1. the gas-phase dissociation SiCl(NHMe)⁻ → SiCl + NHMe⁻: ωB97M-V//ωB97X-D3(BJ) (remark: not checked against measurements) dissociation energy at 0 K 4.03 eV
2. hexagonal LuIr3B2 in P6/mmm, DFT-r2SCAN optimised crystal structure: HSE06 hybrid DFT mean Fermi velocity 6.78 ×10⁵ m/s
3. amorphous Ga2O3, Ga atom (bonded to 5 O; 3.98 Å from the defect) at interstitial H (charge -1; as a hydroxyl; nearest metals Ga at 2.4 Å, Ga at 2.7 Å, Ga at 2.8 Å, Ga at 2.9 Å and Ga at 3.1 Å): HSE06 on r2SCAN geometries (remark: such values missed their lab check; a learned potential made the glass; metals trap two of the electrons, and in HSE06 such forms are almost never as stable as charge +1) quadrupole coupling C_Q of ⁷¹Ga 25.1 MHz
4. Co adatom on free-standing 1L 1H-WS2 with a V_W + 3V_S defect complex of adjacent sites, cut from the upper face: HSE06+rVV10 on r2SCAN+rVV10 geometries (remark: the same calculation in r2SCAN+rVV10 missed its lab check) binding energy (at its deepest site, against the free atom, positive if bound) 4.33 eV, energy relative to the free atom (at the transition state for passing through) -4.24 eV, energy relative to an adatom on the pristine sheet (at its deepest site) -3.20 eV, energy relative to an adatom on the pristine sheet (at the transition state for passing through) -3.11 eV
5. wurtzite AlN with Ca on 4.17% of the cation sites and Ge on 4.17% of the cation sites, stress-free, one quasi-random Al44Ca2Ge2N48 cell: r2SCAN+rVV10 (remark: not checked against measurements) lattice constant a 3.131 Å, lattice constant c 5.012 Å
6. tetragonal (P42/nmc) HfO2 with Gd on 6.25% of the cation sites and compensating vacancies on 1.56% of the O sites, clamped to the polar phase's (001) plane at 0% biaxial strain, in its own lowest orientation, one quasi-random Hf30Gd2O63 cell: r2SCAN+rVV10 (remark: the tetragonal cell is distorted, and is tetragonal only on average) volume per cation site 33.64 Å³, mean in-plane stress (positive if tensile) 0.4 GPa
7. 4H-carborundum in P63mc, N in an interstitial position, spin-polarized, total moment 1 μB at charge state 0 and 0 μB at charge state -1, not the lowest-energy structure but a metastable one at charge state -1: DD-r2SCAN (remark: such values missed their lab check) relaxation energy (charge 0, from the geometry of charge -1) 1.11 eV, Huang Rhys factor (charge 0, from the geometry of charge -1) 23, effective phonon energy (charge 0, along the 0/-1 configuration coordinate) 45 meV, relaxation energy (charge -1, from the geometry of charge 0) 0.74 eV, Huang Rhys factor (charge -1, from the geometry of charge 0) 13, effective phonon energy (charge -1, along the 0/-1 configuration coordinate) 52 meV
8. amorphous Al2O3 with 7.2 OH per nm², reaction OH* + BuPO3H2 → O2P(OH)Bu* + H2O (BuPO3H2 = butylphosphonic acid), 1.11 nm² cell: optB88-vdW//r2SCAN+rVV10 (remark: not checked against measurements; one patch of a glass that a learned potential made; other bonds change too; the path is probably at a poor site; the slab has a lower form) reaction energy (from the separated reactants to the adsorbed products) -1.58 eV, reaction energy (from the separated reactants to the separated products) -0.56 eV, desorption energy of the gaseous product 1.02 eV
9. TiN(100) (clean surface), reaction Ru(EtCp)2 → Ru(EtCp)* + EtCp* (Ru(EtCp)2 = bis(ethylcyclopentadienyl)ruthenium), in-plane cell area 1.16 nm²: rev-vdW-DF2//r2SCAN+rVV10 (remark: not checked against measurements) reaction energy (from the separated reactants to the adsorbed products) -1.57 eV
10. cubic aluminium in Fm-3m, B-steps, running along a close-packed direction with triangular microfacets, on the (111) surface, one atomic layer in height, derived from (553) without reconstruction, steps separated by terraces of width 10.7 Å: DFT (PBEsol) (remark: the same calculation in r2SCAN+rVV10 missed its lab check) step formation energy per period 257 meV, step formation energy per length 90.6 meV/Å
11. aqueous cleavage of the Si-O bond of Si(OSi(OH)3)F2-OSi(OH)3 (a cluster model of SiO2) by H3PO4, 3 added explicit waters, c(etchant) = 1 mol/L, along the associative path: PBE0-D3(BJ)/SMD//B3LYP-D4 (remark: this method missed its lab check) Gibbs energy of the reactant complex relative to the separated reactants (25 °C) 3.3 kJ/mol, Gibbs energy of the intermediate relative to the separated reactants (adduct, 25 °C) 14.7 kJ/mol, Gibbs energy of the second transition state relative to the separated reactants (Si-O breaks and 2 H transfers, 25 °C) 41.7 kJ/mol, Gibbs energy of the product complex relative to the separated reactants (25 °C) 22.3 kJ/mol
12. amorphous phase of In-Ga-Zn-O with 4:1:1 cation stoichiometry, O atom (bonded to 2 In, 1 Ga and 1 Zn; 3.66 Å from the defect) at interstitial H (charge -1; as a hydroxyl; nearest metals Ga at 2.5 Å, In at 2.6 Å, In at 2.7 Å, Ga at 2.8 Å and In at 3.1 Å): r2SCAN meta-GGA (remark: such values missed their lab check; a learned potential made the glass; metals trap two of the electrons, and in HSE06 such forms are almost never as stable as charge +1; includes a lasting rearrangement of the glass) quadrupole coupling C_Q of ¹⁷O 2.94 MHz, field-gradient asymmetry η 0.81
13. Ir(111) (clean surface), S atom (bonded to 3 Ir of the surface) of reacted COS (split into CO (on Ir) and S (on Ir)), at a coverage of 0.98/nm²: PBEsol ΔSCF on r2SCAN+rVV10 geometries (remark: not checked against measurements; other products may be lower) core-level S 2p3/2 binding-energy shift (relative to S bonded to C in gaseous COS, after adding the adsorbate-free surface's work function) -2.89 eV
14. methylated amorphous SiO2 (a model of SiOCH), with 2.8 Si-CH3 and 1.4 OH per nm², reaction O-H* + HfI4 → O-HfI3* + HI, 1.45 nm² cell, gas at 10 Pa: transition-state theory on HSE06-D3(BJ)//r2SCAN+rVV10 (remark: not checked against measurements; one patch of a glass that a learned potential made; the slab may have a lower form) Arrhenius activation energy of desorption of the gaseous product (250 °C) 0.44 eV, log10 of the rate constant of desorption of the gaseous product in s⁻¹ (250 °C) 9.7
15. O-modified H:Si0.5Ge0.5(100)-(2×1) (3.3 O adsorbed per nm², initially one H per dimer atom), removal of one surface atom as SiH(g), 1.23 nm² slab cell: HSE06//r2SCAN+rVV10 (remark: not checked against measurements; a rebuilt layer, which a real surface needn't reach; an upper bound; one random arrangement of the alloy) removal energy (at the easiest site found, with any ligands taken from the surface) 6.43 eV
16. gaseous GeCl3CH2CH3: ωB97X-D3(BJ) dipole moment 2.95 D
17. gaseous TeCl(OiPr), name: chloro(isopropoxo)tellurium: binary-encounter-Bethe (BEB) theory on Hartree-Fock orbitals with an ωB97M-V threshold (remark: not checked against measurements) total electron-impact ionization cross section at 10 eV 0.464 Å², total electron-impact ionization cross section at 12 eV 1.01 Å², total electron-impact ionization cross section at 15 eV 2.58 Å², total electron-impact ionization cross section at 20 eV 6.30 Å², total electron-impact ionization cross section at 30 eV 11.6 Å², total electron-impact ionization cross section at 50 eV 15.9 Å²
18. orthorhombic V3GeN in Cmcm, structure optimized with r2SCAN, axes chosen so that b > c > a: r2SCAN meta-GGA (remark: a lower, magnetic state may exist) mean Fermi velocity 2.93 ×10⁵ m/s
19. wurtzite AlN in P63mc, interstitial H: r2SCAN meta-GGA Bader charge of the H atom (defect charge +1) 0.24 e, Bader charge of the H atom (defect charge -1) -0.87 e
20. elementary step Al(CH3)2I* + * → Al(CH3)2* + I* on Al3Ta(110) with Al termination: optB88-vdW//rev-vdW-DF2 (remark: this method puts whole depositions too far uphill) reaction energy (each species adsorbed separately) 0.23 eV
21. the gas-phase dissociative electron attachment e⁻ + AlBr3(SMe2) → AlBr3⁻ + Me2S: B2GP-PLYP-D3(BJ)//ωB97X-D3(BJ) (remark: not checked against measurements) thermochemical threshold energy at 0 K -0.19 eV
22. elementary step AlH(CH3)2Cl* + * → AlH(CH3)2* + Cl* on Al3Ti(110) with Al termination: harmonic transition-state theory on optB88-vdW//rev-vdW-DF2 (remark: the same calculation in rev-vdW-DF2 missed its lab check on barriers) log10 of the forward rate constant in s⁻¹ (200 °C) 10.2, log10 of the forward rate constant in s⁻¹ (300 °C) 10.7, log10 of the forward rate constant in s⁻¹ (400 °C) 11.0, log10 of the backward rate constant in s⁻¹ (300 °C, per site at unit coverages) 11.3
23. gas-phase dissociative electron attachment e⁻ + 4-CF3C6H4NH2 → C7H5F3N⁻ (SMILES [NH]c1ccc(C(F)(F)F)cc1) + H, parent molecule: 4-(trifluoromethyl)aniline: B2GP-PLYP-D3(BJ)//ωB97X-D3(BJ) (remark: not checked against measurements) thermochemical threshold energy at 0 K 1.70 eV
24. adsorbate-free Si(001)-(2×1) strained biaxially by −3.0% in the surface plane, reaction SiHCl3(g) → SiHCl2* + Cl* (dissociative adsorption; the two halves go to the two atoms of one dimer) at whichever two nearby dimer atoms give the lowest path (bare Si and bare Si), in-plane supercell area 2.22 nm²: transition-state theory on HSE06-D3(BJ)//r2SCAN+rVV10 (remark: r2SCAN+rVV10 missed its lab check on barriers) log10 of the rate of crossing the barrier in s⁻¹ (from the gas at 1 Torr, per free site, 400 °C) 3.7, log10 of the rate of crossing the barrier in s⁻¹ (from the gas at 1 Torr, per free site, 600 °C) 3.1, log10 of the rate of crossing the barrier in s⁻¹ (from the gas at 1 Torr, per free site, 800 °C) 2.8, log10 of the rate of crossing the barrier in s⁻¹ (from the gas at 1 Torr, per free site, 1000 °C) 2.7, log10 of the rate constant of crossing the barrier in s⁻¹ (from the adsorbed state, 400 °C) 10.7, log10 of the rate constant of crossing the barrier in s⁻¹ (from the adsorbed state, 600 °C) 10.9
25. an isolated pair of neutral Ga and Ag atoms, lowest electronic state found, head-on collision, by centre-of-mass energy: scalar-relativistic r2SCAN (remark: not checked against measurements) distance of closest approach (at 1 eV) 1.861 Å, distance of closest approach (at 3 eV) 1.760 Å, distance of closest approach (at 10 eV) 1.575 Å, distance of closest approach (at 30 eV) 1.359 Å, distance of closest approach (at 100 eV) 1.106 Å, distance of closest approach (at 300 eV) 0.866 Å
26. amorphous phase of In-Ga-Zn-O with 10:1:1 cation stoichiometry, O atom (of those within 4 Å) whose 1s level changes most at an O vacancy holding two H (charge 0): HSE06 ΔSCF on r2SCAN geometries (remark: not checked against measurements; a learned potential made the glass) core-level O 1s binding-energy shift (relative to its element's mean in the defect-free film, mean over 4 sites) -0.07 eV, core-level O 1s binding-energy shift (relative to its element's mean in the defect-free film, lowest of 4 sites) -0.73 eV, core-level O 1s binding-energy shift (relative to its element's mean in the defect-free film, highest of 4 sites) 0.38 eV, scatter (1σ) of the core-level O 1s binding-energy shift (over 4 sites) 0.47 eV
27. Ge in Fd-3m, Ga on Ge's site at the perfect screw dislocation, Burgers vector 1/2⟨110⟩, line along ⟨110⟩, core structure: glide set, reconstructed with a double period, one defect per 16.1 Å of line: r2SCAN meta-GGA (remark: this method missed its lab check in Si; the clean dislocation would itself be charged) binding energy to the dislocation (positive if they attract, charge -1) 0.15 eV
28. hexagonal tungsten monocarbide in P-6m2, Co in an interstitial position: r2SCAN meta-GGA (remark: not checked against measurements) solution energy (against bulk Co) 5.76 eV
29. bare RuAl(110), C atom (bonded to H and 2 C, and to Ru of the surface) of intact adsorbed acetylacetone (enol), coverage 1.00 per nm²: RPBE ΔSCF on r2SCAN+rVV10 geometries (remark: its lab check passed, but had no case like this) core-level C 1s binding energy (from the Fermi level, calibrated to one measured line) 284.30 eV
30. single interstitial Ag atom in a-Na2Si2O5, cell average, taking the minimum-energy configuration from each cell: r2SCAN meta-GGA (remark: not checked against measurements; a learned potential made the glass) transition level above valence band (+1/0) 3.12 eV, transition level above valence band (0/-1) 3.36 eV
31. InGaZnO4 in a low-density amorphous state at 5.24 g/cm³, O atom (bonded to 1 Ga and 2 Zn; 3.52 Å from the defect) at interstitial H (charge +1; as a hydroxyl; nearest metals Zn at 2.5 Å, In at 2.7 Å, Ga at 3.2 Å, Ga at 3.4 Å and Zn at 3.5 Å): r2SCAN meta-GGA (remark: not checked against measurements; a learned potential made the glass; without the cell's charged background, about 0.2 eV higher per unit of positive charge; with the core hole its sign may differ) initial-state O 1s binding-energy shift (relative to its element's mean in the defect-free film) 0.60 eV, initial-state O 1s binding-energy shift (relative to the same atom without the defect) 0.55 eV
32. gallium mononitride, Mn incorporated on the Ga sublattice, charge 0, spin 2, about C3v symmetry, nucleus: N with 3 Ga at 1.92 to 1.96 Å and 1 Mn at 2.00 Å, 2.0 Å from the atom with the most spin, mean of 3 alike: HSE06 hybrid DFT isotropic ¹⁴N hyperfine coupling a 2.65 MHz, axial ¹⁴N hyperfine coupling b (A∥ = a + 2b) -0.70 MHz, quadrupole coupling eQVzz/h of ¹⁴N -1.19 MHz, field-gradient asymmetry η 0.50, net spin on the atom (in its Voronoi cell) 0.054 electrons, net s spin on the atom (in its PAW sphere) 0.003 electrons